According to r2SCAN meta-GGA, ThPd2H2 (P6/mmm) has a volume of 13.6 Å³/atom.
At the GFN1-xTB (tight binding) level, orthorhombic Ti8CN3 (C222) shows a volume of 12.4 Å³/atom.
At the DFT (PBEsol) level, rhombohedral As3P (R-3m) shows a volume of 19.6 Å³/atom.
At the r2SCAN meta-GGA level, monoclinic PbSn2GeSi4O16 (Cm) shows a volume of 9.7 Å³/atom.
According to PET-OMAD-S (machine-learned potential), monoclinic SnGe3 (C2/m) has a volume of 25.7 Å³/atom.
At the DFT-LDA level, monoclinic SnZr3Si4S2O14 (Pm) shows a volume of 12.1 Å³/atom.
At the MACE-MPA-0 (machine-learned potential) level, rhombohedral Tl3SbS3 (R3m) shows a volume of 30.3 Å³/atom.
At the PET-OMat-S (machine-learned potential) level, monoclinic tin carbide (C2/m) shows a volume of 17.0 Å³/atom.